DFT results

Compound, Symmetry, Functional, Calculated band gap [eV], observed
NiS2, "P-3m1, no. 164", BEEF-vdW, 0.00, "NiS2 (vaesite, Pa-3): band gap 0.3 eV (300 K, approximate value)"